Computed values

Task: estimate the RPBE//rev-vdW-DF2 result for the elementary step cyclo[CH2CH2CH2CH2CHCH]* → cyclo[CH2CH2CH2CHCHCH]* + H* over Si-terminated MoSi2(112) (tetragonal phase).
Answer: transition-state energy relative to the adsorbed reactant 0.73 eV and transition-state level on the energy profile, with the gas-phase reactant as zero 0.46 eV

Q: What does r²SCAN+rVV10//rev-vdW-DF2 give for surface decomposition of CH3CH2CH2* to CH3CHCH2* + H* on the Si termination of Mo3Si(110) (remark: the same calculation in rev-vdW-DF2 missed its lab check)?
A: The transition-state energy relative to the adsorbed reactant is 1.19 eV.

Task: estimate the transition-state theory on RPBE//r²SCAN+rVV10 result for the reaction AsH2C(CH3)3(g) → AsHC(CH3)3* + H* (dissociative adsorption) at neighbouring atoms of two dimers in one row (bare Ge and bare Ge) on clean (001) surface of germanium with 2×1 periodicity (A = 2.56 nm² per surface cell) (remark: r2SCAN+rVV10 missed its lab check on barriers).
Answer: log10 of the rate coefficient in s⁻¹ for crossing the barrier out of the adsorbed state at 300 °C 7.5, log10 of the rate coefficient in s⁻¹ for crossing the barrier out of the adsorbed state at 400 °C 8.3 and log10 of the rate coefficient in s⁻¹ for crossing the barrier out of the adsorbed state at 500 °C 8.9

Q: What does r²SCAN+rVV10 give for the reaction O-[C2H6ClSi]* + MoO2Cl2 → O-MoOCl2(O[C2H6ClSi])* at a full inhibitor layer of dichlorodimethylsilane (bound by SiMe2Cl2 + H* → SiC2H6Cl* + HCl; 2.8 per nm²) on a-SiO2 with a surface OH coverage of 4.1 per nm² (A = 1.45 nm² per cell) (remark: not checked against measurements; one patch of a glass that a learned potential made; the slab has a lower form)?
A: The E_TS relative to the separated reactants is 1.12 eV, the energy barrier with respect to the adsorbed state is 1.57 eV and the energy change of reaction from isolated reactants to adsorbed products is -0.35 eV.

Q: What does r²SCAN with a full core hole give for an O atom (neighbours Zn at 1.93 Å (which has 4 O), In at 2.08 Å (5 O), Zn at 2.12 Å (4 O), In at 2.24 Å (6 O); 2.93 Å from the defect) at an O vacancy (charge +2; the missing O was bonded to 1 In and 3 Zn; nearest metals Zn at 2.3 Å, Zn at 2.3 Å, Zn at 2.5 Å, In at 2.5 Å and Zn at 3.0 Å) in amorphous ternary oxide containing indium and zinc in a mole ratio of 1 to 1 (remark: such values missed their lab check; a learned potential made the glass)?
A: The ΔE_onset (O K-edge XAS, relative to the same atom without the defect) is 0.00 eV and the O K-edge absorption centroid shift relative to the same atom without the defect is 0.16 eV.

Task: estimate the PBE0-D3(BJ)//ωB97X-D3(BJ) result for the gas-phase dissociative electron attachment e⁻ + Sb(OEt) → Sb⁻ + OEt (remark: not checked against measurements; a structure keeps a stray imaginary mode).
Answer: thermochemical threshold at 0 K 1.32 eV

Task: estimate the RPBE//r²SCAN+rVV10 result for the etch step (*Si)SiF3 + HF(g) + NH3(g) → *SiH + NH3(g) + SiF4(g) (HF breaking the last Si-Si back bond, with NH3 as the proton's relay; once the site has reacted with 2 HF) on Si(100)-(2×1), with one H on each dimer atom (1.18 nm² cell) (remark: r2SCAN+rVV10 missed its lab check on barriers; a higher saddle may lie on the way).
Answer: activation energy from an intermediate 0.50 eV, transition state energy with respect to the separated reactants 0.44 eV, reverse activation barrier relative to the adsorbed products 1.88 eV and highest overall barrier between any state and a later state, with the desorption step counted 0.90 eV

Q: What does r²SCAN on r²SCAN+rVV10 geometries give for reacted acetone (turned into C3H7O (with H from the slab, on Si)) on H-terminated Si0.5Ge0.5(100)-(2×1) (one H per dimer atom) (surface coverage 0.82 nm⁻²) (remark: one random arrangement of the alloy; other products may be lower)?
A: The ΔVL on adsorption with respect to the adsorbate-free substrate is -0.12 eV.

Q: What does transition-state theory on rev-vdW-DF2//r²SCAN+rVV10 give for the reaction O-H* + HfCp2Cl2 → O-Hf(C5H5)Cl2* + CpH (HfCp2Cl2 = dichlorobis(cyclopentadienyl)hafnium) on Cu2O(100) surface bearing 5.6 bridging OH groups per nm², representing the native oxide of copper (A = 1.43 nm², P = 10 Pa) (remark: this method missed its lab check on sticking probabilities; with estimated vibrations)?
A: The base-10 logarithm of the per-site net rate in s⁻¹ at 150 °C, assuming no competing reactions is -5.5, the base-10 logarithm of the per-site net rate in s⁻¹ at 250 °C, assuming no competing reactions is -4.9, the base-10 logarithm of the per-site net rate in s⁻¹ at 350 °C, assuming no competing reactions is -4.4 and the base-10 logarithm of the per-site net rate in s⁻¹ at 450 °C, assuming no competing reactions is -4.0.

Task: estimate the r²SCAN result for the complex formed by a C-on-Al substitution and a C-on-Al substitution in sapphire (Al2O3) (charge -2, atom: O with 1 C at 1.42 Å and 3 Al at 1.92 to 2.20 Å, 1.4 Å from the defect) (remark: leaves out electrons in basins with no nucleus).
Answer: O Bader charge q (ground state) -1.43 e and O Bader charge variation ΔQ with respect to the perfect lattice 0.24 e

Q: What does optB86b-vdW on r²SCAN geometries give for a Ge-on-Si substitution in Co1 Si2 (space group Fm-3m, #225) (remark: not checked against measurements)?
A: The solution energy of Ge relative to bulk Ge and bulk Si is 0.68 eV.

Q: What does rev-vdW-DF2 on r²SCAN+rVV10 geometries give for the reaction Si-Si + H2O → Si-OH + H-Si of one molecule with one Si-Si bond in amorphous SiO_x network with stoichiometry x = 1.75 (represented by Si40O70) (lowest located in a site search for this bond type) (remark: barely checked against measurements; the glass is a bond-switching model; probably about 0.2 eV too low, to judge by coupled cluster on molecules)?
A: The E(TS) − E(free molecule) − E(empty glass) is 1.57 eV.

Q: What does scalar-relativistic r²SCAN give for an isolated system of one neutral potassium atom and one neutral lanthanum atom (lowest electronic state found, interaction energy divided by the bare nuclear Coulomb repulsion) (remark: not checked against measurements)?
A: The screening function φ(0.25 Å) is 0.175, the screening function φ(0.3 Å) is 0.135, the screening function φ(0.35 Å) is 0.106, the screening function φ(0.4 Å) is 0.0854, the screening function φ(0.45 Å) is 0.0701 and the screening function φ(0.5 Å) is 0.0580.

Q: What does LDA give for wurtzite AlN co-doped with Mg (8.33% of cation sites) and Ti (8.33% of cation sites) ((0001) film, -3% epitaxial strain, one Al40Mg4Ti4N48 SQS supercell) (remark: the same calculation in r2SCAN+rVV10 missed its lab check)?
A: The k_t² is 4.6 %.

Task: estimate the r²SCAN result for a Zn atom (neighbours O at 1.98, 2.01, 2.03 and 2.03 Å; nearest metal Zn at 2.90 Å; 1.84 Å from the defect) at an O vacancy (charge +2; the missing O was bonded to 1 In, 1 Ga and 2 Zn; nearest metals Zn at 1.8 Å, In at 2.1 Å, Zn at 2.5 Å, Ga at 2.7 Å and Zn at 3.1 Å) in amorphous indium gallium zinc oxide with an atomic ratio of In:Ga:Zn = 2:1:3 (remark: such values missed their lab check; a learned potential made the glass; includes a lasting rearrangement of the glass).
Answer: ⁶⁷Zn C_Q 17.1 MHz and quadrupole asymmetry parameter η 0.56

Q: What does rev-vdW-DF2 give for isolated Na atom on substrate-free 1H-NbS2 single layer with a through-thickness S divacancy, one S atom missing from each face at the same lateral site (relaxed adsorption geometry)?
A: The Bader effective charge of Na, positive for electron loss is 0.88 e, the local magnetic moment on the Na atom from Hirshfeld partitioning is 0.00 μB, the total magnetization is 0 μB, the nearest-neighbor Na–S distance is 2.84 Å and the nearest-neighbor Na–Nb distance is 3.50 Å.